[r²SCAN+rVV10 with HSE06 band edges] orthorhombic Sb4Se3S3 [#26], H_i defect, in the growth that favours it most: formation energy with the Fermi level at midgap = 0.77 eV
[r²SCAN with HSE06 band edges] Lu3Ga5O12 garnet, Zr_Lu defect, in the growth that favours it most (remark: further charges may be stable): formation energy with the Fermi level at midgap = -0.48 eV
[r²SCAN with HSE06 band edges] rhombohedral CuGeAsS [#160], Al_Ge defect, in the growth that favours it most: formation energy with the Fermi level at midgap = 0.83 eV
[r²SCAN with HSE06 band edges] hexagonal Na6MgS4 [#186], Mg_Na defect, site 6c at 0.15 0.85 0, in the growth that favours it most: formation energy with the Fermi level at midgap = -0.67 eV
[r²SCAN with HSE06 band edges] rhombohedral GaAlF6 [#148], Ga_Al defect, in the growth that favours it most: formation energy with the Fermi level at midgap = 0.18 eV
[r²SCAN with HSE06 band edges] R-Nb2O5 [C2/m], interstitial Li, in the growth that favours it most: formation energy with the Fermi level at midgap = -0.69 eV
[r²SCAN+rVV10 with HSE06 band edges] rhombohedral Ba3Al3As5 [#167], Se_As defect, site 18e at 0.63 0 0.25, in the growth that favours it most: formation energy with the Fermi level at midgap = 0.71 eV
[r²SCAN with HSE06 band edges] normal spinel MgIn2S4, In_Mg defect, in the growth that favours it most: formation energy with the Fermi level at midgap = -0.66 eV
[r²SCAN with HSE06 band edges] rhombohedral Ba2LaSbO6 [#148], N_O defect, in the growth that favours it most: formation energy with the Fermi level at midgap = 2.34 eV
[r²SCAN with HSE06 band edges] Sc3GaO6 [R-3], Ga vacancy, site 3b at 0 0 0.5, in the growth that favours it most: formation energy with the Fermi level at midgap = 1.89 eV
[r²SCAN with HSE06 band edges] orthorhombic KBi2CuS4 [#36], F_S defect, site 4a at 0 0.43 0.01, in the growth that favours it most: formation energy with the Fermi level at midgap = 0.62 eV
[r²SCAN with HSE06 band edges] CuAuGa2O4 [P-6m2], Mg on Cu's site, in the growth that favours it most (remark: further charges may be stable): formation energy with the Fermi level at midgap = 2.81 eV